compound  space group  method  remark  result
monolayer WSi2N4 on Nb(100)  -  r2SCAN+rVV10 with HSE06 band edges  the sheet didn't stay whole; this method failed a lab check: a barrier's change between two contacts, against spectra  Schottky barrier height for electrons 0.806 eV; Schottky barrier height for holes 1.89 eV
LaSc0.5Al0.5O3/SrSn0.75Hf0.25O3 interface, pseudomorphic on Ba0.5Pb0.5Zr0.5Ge0.5O3(001)  -  a dielectric-dependent hybrid + SOC  this method failed a lab check: barrier for electrons  conduction band offset (second layer relative to the first layer) -1.42 eV
P6/mmm TaB2(0001) on Pnma BeAl2O4(100), fit 2  -  r2SCAN+rVV10  -  shortest nearest-neighbour distance across the interface 2.35 Å; dipole potential step across the interface 1.48 eV
zircon-type HfSiO4(101)/palmierite-type Sr3V2O8(01-15)  -  r2SCAN+rVV10 with HSE06 band edges  -  valence band offset (film relative to the substrate) 0.0701 eV; conduction band offset (film relative to the substrate) 2.13 eV
face-centered cubic Au(111) on top of monoclinic Ba2Bi2O5(100)  -  r2SCAN+rVV10  this method failed a lab check: work of separation  work of separation per unit area 0.768 J m⁻²
tetragonal Sn(110) on top of NaCl-type NdS(100)  -  r2SCAN+rVV10  -  work of separation per unit area 1.12 J m⁻²; shortest nearest-neighbour distance across the interface 3.23 Å; junction contact potential 2.23 eV
cubic AlP(110)/γ-Ca2GeO4(010)  -  r2SCAN+rVV10 with HSE06 band edges  -  valence band offset (film relative to the substrate) 3.09 eV; conduction band offset (film relative to the substrate) -0.0974 eV
P4/nmm ZrSiSe(001) on Pm-3m SrTiO3(100)  -  r2SCAN+rVV10  this method failed a lab check: work of separation  work of separation per unit area 0.436 J m⁻²
TiO2(100) (P4_2/mnm) on top of cubic LaAlO3(110)  -  r2SCAN+rVV10  -  work of separation per unit area 2.39 J m⁻²; shortest nearest-neighbour distance across the interface 1.84 Å; dipole potential step across the interface 0.782 eV
tetragonal Ba2HfS4(001) with a cubic LuPd(110) overlayer  -  r2SCAN+rVV10 with HSE06 band edges  this method failed a lab check: a barrier's change between two metals on one substrate  Schottky barrier height for electrons -0.817 eV; Schottky barrier height for holes 2.44 eV
Hf3O8Sn  #3  r2SCAN meta-GGA  -  bulk elastic modulus 191 GPa
P63/mmc Mg(0001) on Pm-3m Ca3PN(110)  -  r2SCAN+rVV10  -  shortest nearest-neighbour distance across the interface 2.07 Å; dipole potential step across the interface 1.88 eV
tetragonal SnF4(001) on top of cubic SrF2(111)  -  r2SCAN+rVV10  -  work of separation per unit area 0.142 J m⁻²; shortest nearest-neighbour distance across the interface 2.56 Å; dipole potential step across the interface -0.0215 eV
rock-salt NiO(100)/cubic GaAs(100)  -  r2SCAN+rVV10 with HSE06 band edges  -  valence band offset (film relative to the substrate) -1.92 eV; conduction band offset (film relative to the substrate) 1.40 eV
(103) CaMg5Zn2 surface  #71  r2SCAN meta-GGA  -  E_surf 0.75 J m⁻²
bilayer with MoSe2 on top of MoSi2N4  -  HSE06 with r2SCAN's spin-orbit shift  -  computed band gap E_g of the bottom layer 2.40 eV; computed band gap E_g of the top layer 1.79 eV
Cd(0001) coating on Y2SiO5(001)  -  r2SCAN+rVV10  -  interlayer distance at the interface 2.56 Å
cubic YMg(110) on top of cubic pyrochlore Ca2Nb2O7(110)  -  r2SCAN+rVV10  -  shortest nearest-neighbour distance across the interface 2.06 Å; dipole potential step across the interface 0.0452 eV
R-3m GeSb2Te4(0001) on Cmcm Ta3N5(001)  -  r2SCAN+rVV10  -  work of separation per unit area 0.598 J m⁻²; shortest nearest-neighbour distance across the interface 2.95 Å; dipole potential step across the interface -0.349 eV
hexagonal Sr(10-11) on top of trigonal CaZn2As2(10-11)  -  r2SCAN+rVV10  this method failed a lab check: work of separation  work of separation per unit area 1.37 J m⁻²
P-3m1 MgBr2(0001) on Pnma SrH2(001)  -  r2SCAN+rVV10  -  work of separation per unit area 0.275 J m⁻²; shortest nearest-neighbour distance across the interface 3.25 Å; dipole potential step across the interface -0.246 eV
amorphous Hf0.8Ho0.2O1.9 on GaN  -  r2SCAN with hybrid band edges  a learned potential made the glass; this method failed a lab check: barrier for electrons; 4f levels left out  conduction band offset (insulator relative to the semiconductor) 1.86 eV
film of Pb on BeTe(001)  -  r2SCAN meta-GGA  -  interfacial energy 0.399 J m⁻²
cubic Cs2GeF6(111) with a hexagonal TiB2(0001) overlayer, coincidence cell 3  -  r2SCAN+rVV10 with HSE06 band edges  this method failed a lab check: a barrier's change between two metals on one substrate  Schottky barrier height for electrons 5.00 eV; Schottky barrier height for holes 3.79 eV